First-principles data

Crystal; Space group; Functional; Result; expt.
B33 ZrPd; -; r²SCAN; "density 8.63 g/cm³; energy above competing phases -20 meV/atom; cohesive energy 5.58 eV/atom; states at Fermi level 0.51 per eV per atom"; -
TmPtGa5; P4/mmm; r²SCAN; "density 9.39 g/cm³; energy above competing phases 16 meV/atom; states at Fermi level 0.33 per eV per atom"; -
Pa15SbN16; Im-3m; r²SCAN; "density 12.91 g/cm³; energy above competing phases 197 meV/atom; cohesive energy 7.02 eV/atom; states at Fermi level 0.63 per eV per atom"; -
Cs2NaMoCl6 double perovskite; -; r2SCAN+U+rVV10; "density 3.56 g/cm³; energy above competing phases -31 meV/atom"; -
La3AlO6; Cmc21; r²SCAN; "density 5.77 g/cm³; energy above competing phases 22 meV/atom; cohesive energy 6.87 eV/atom"; -
Gd8Lu7ScO24; P-1; r²SCAN; "density 8.90 g/cm³; energy above competing phases 44 meV/atom; cohesive energy 7.12 eV/atom"; -
zircon-type yttrium orthovanadate; -; r2SCAN+U; "density 4.24 g/cm³; energy above competing phases -194 meV/atom"; density 4.21 g/cm³ (zircon)
Sr2CaO3; Fddd; r²SCAN; "density 4.55 g/cm³; energy above competing phases 26 meV/atom; cohesive energy 5.39 eV/atom"; -
PdPt2Bi2; R-3m; r2SCAN+rVV10; "density 14.43 g/cm³; energy above competing phases 21 meV/atom; cohesive energy 4.58 eV/atom; states at Fermi level 0.38 per eV per atom"; -
CoCN2 (cobalt carbodiimide); P63/mmc; r2SCAN+U; density 3.92 g/cm³; -
Ca2Pd2In; C2/c; r²SCAN; "density 5.90 g/cm³; energy above competing phases -34 meV/atom; cohesive energy 3.72 eV/atom; states at Fermi level 0.28 per eV per atom"; -
K2SnBi; Pbcm; r²SCAN; "density 4.51 g/cm³; energy above competing phases -15 meV/atom; cohesive energy 2.26 eV/atom; states at Fermi level 0.18 per eV per atom"; -
Pb2Pa2O7; P1; r²SCAN; "density 8.55 g/cm³; energy above competing phases 60 meV/atom; cohesive energy 6.33 eV/atom"; -
Ac4InTe3; Pm-3m; r2SCAN+rVV10; "density 7.71 g/cm³; energy above competing phases -6 meV/atom; cohesive energy 4.70 eV/atom; states at Fermi level 0.27 per eV per atom"; -
CaSc7Hf16N16; Fmmm; r²SCAN; "density 10.04 g/cm³; energy above competing phases 152 meV/atom; cohesive energy 6.77 eV/atom; states at Fermi level 0.49 per eV per atom"; -
ZnSnO2; C2/m; r²SCAN; "density 5.87 g/cm³; energy above competing phases 128 meV/atom; cohesive energy 3.99 eV/atom"; -